DFT results

Crystal  Method  Remark  Result  expt.
ZrRu(110) [Pm-3m] on a Gd2O3(110) [Ia-3] substrate  r²SCAN+rVV10 with HSE06 band edges  this method failed a lab check: a barrier's change between two metals on one substrate; 4f levels left out  n-type SBH 1.46 eV; p-type SBH 3.93 eV  -
RuAl(111) [Pm-3m] on a BaF2(111) [Fm-3m] substrate  r²SCAN+rVV10 with HSE06 band edges  this method failed a lab check: a barrier's change between two metals on one substrate  n-type SBH 2.94 eV; p-type SBH 5.89 eV  -
NiSi contact to AlGaSb2(001)  r²SCAN with HSE06 band edges  this method failed a lab check: a barrier's change between two contacts on one III–V crystal; this method failed a lab check: a barrier's change between two nitrides or other such compounds on Si or Ge  n-type SBH 0.495 eV; p-type SBH 0.352 eV  -
Fm-3m Ir2P(111) on P63mc ZnO(0001)B, fit 2  r²SCAN+rVV10 with HSE06 band edges  this method failed a lab check: a barrier's change between two metals on one substrate  n-type SBH 0.323 eV; p-type SBH 2.20 eV  -
HoTe(100) [Fm-3m] on a ZnTe(100) [F-43m] substrate  r²SCAN+rVV10 with HSE06 band edges  this method failed a lab check: a barrier's change between two metals on one substrate; 4f levels left out  n-type SBH 0.630 eV; p-type SBH 1.40 eV  -
Ti5Si4(100) [P4_12_12] on an InSe(0001) [R3m] substrate  r²SCAN+rVV10 with HSE06 band edges  this method failed a lab check: a barrier's change between two metals on one substrate  n-type SBH 0.638 eV; p-type SBH 0.486 eV  -
Cu(100) [Fm-3m] on a ZnS(10-10) [P6_3mc] substrate, coincidence cell 3  r²SCAN+rVV10 with HSE06 band edges  this method failed a lab check: a barrier's change between two metals on one substrate  n-type SBH 1.60 eV; p-type SBH 1.84 eV  Cu on ZnS: Schottky barrier for electrons 1.75 eV (300 K, vacuum cleaved, photoresponse)
Ti3AlN(111) [Pm-3m] on a MgTiO3(0001) [R-3] substrate  r²SCAN+rVV10 with HSE06 band edges  this method failed a lab check: a barrier's change between two metals on one substrate  n-type SBH 0.558 eV; p-type SBH 4.71 eV  -
ZrN(100) [Fm-3m] on a Te2SO7(010) [Pmn2_1] substrate  r²SCAN+rVV10 with HSE06 band edges  this method failed a lab check: a barrier's change between two metals on one substrate  n-type SBH 1.85 eV; p-type SBH 2.97 eV  -
Na on CdZnTe2(110)  r²SCAN with HSE06 band edges  this method failed a lab check: a barrier's change between two contacts on one III–V crystal; this method failed a lab check: a barrier's change between two nitrides or other such compounds on Si or Ge  n-type SBH 0.419 eV; p-type SBH 1.06 eV  -
Na(110) on a polar orthorhombic hafnia-type HfO2(210) substrate  r²SCAN+rVV10 with HSE06 band edges  -  n-type SBH 1.43 eV  -
R32 Ni3Se2(10-11) on P63/mmc WSe2(0001)  r²SCAN+rVV10 with HSE06 band edges  this method failed a lab check: a barrier's change between two metals on one substrate  n-type SBH 0.849 eV; p-type SBH 0.567 eV  -
I41/amd Sn(100) on Pnma LaScO3(001)  r²SCAN+rVV10 with HSE06 band edges  this method failed a lab check: a barrier's change between two metals on one substrate  n-type SBH 2.46 eV; p-type SBH 3.38 eV  -
Pt(001) on a LiNbO3(11−20) substrate  r²SCAN+rVV10 with HSE06 band edges  -  n-type SBH 1.54 eV  -
Pd(111) on a LaGaO3(120) substrate  r²SCAN+rVV10 with HSE06 band edges  -  n-type SBH 2.98 eV  -
Mg contact to GaSb(100)  r²SCAN with HSE06 band edges  this method failed a lab check: a barrier's change between two contacts on one III–V crystal; this method failed a lab check: a barrier's change between two nitrides or other such compounds on Si or Ge  n-type SBH 0.275 eV; p-type SBH 0.263 eV  Mg on GaSb: Schottky barrier for electrons 0.3 eV (300 K, n-type; average where reported values spread)
Ni3S2(10-11) [R32] on a ThS2(100) [Pnma] substrate  r²SCAN+rVV10 with HSE06 band edges  this method failed a lab check: a barrier's change between two metals on one substrate  n-type SBH -0.0419 eV; p-type SBH 1.69 eV  -
Zr(0001) [P6_3/mmc] on a HfS3(001) [P2_1/m] substrate  r²SCAN+rVV10 with HSE06 band edges  this method failed a lab check: a barrier's change between two metals on one substrate  n-type SBH -0.0562 eV; p-type SBH 1.99 eV  -
Ag(100) [Fm-3m] on a BaS(100) [Fm-3m] substrate  r²SCAN+rVV10 with HSE06 band edges  this method failed a lab check: a barrier's change between two metals on one substrate  n-type SBH 0.772 eV; p-type SBH 2.29 eV  -
Pm-3m ZrRh3(110) on I-42d CuAlS2(101)  r²SCAN+rVV10 with HSE06 band edges  this method failed a lab check: a barrier's change between two metals on one substrate  n-type SBH 1.84 eV; p-type SBH 1.30 eV  -
Pd(111) on a Nb2O5(100) substrate  r²SCAN+rVV10 with HSE06 band edges  -  n-type SBH 0.695 eV  -
V contact to AlP(110)  r²SCAN with HSE06 band edges  this method failed a lab check: a barrier's change between two contacts on one III–V crystal; this method failed a lab check: a barrier's change between two nitrides or other such compounds on Si or Ge  n-type SBH 0.529 eV; p-type SBH 1.73 eV  -
Bi(0001) on a WO3(−101) substrate  r²SCAN+rVV10 with HSE06 band edges  -  n-type SBH 0.122 eV  -
Pnma Ru2Si(001) on P21/c La2Si2O7(011)  r²SCAN+rVV10 with HSE06 band edges  this method failed a lab check: a barrier's change between two metals on one substrate  n-type SBH 3.23 eV; p-type SBH 3.72 eV  -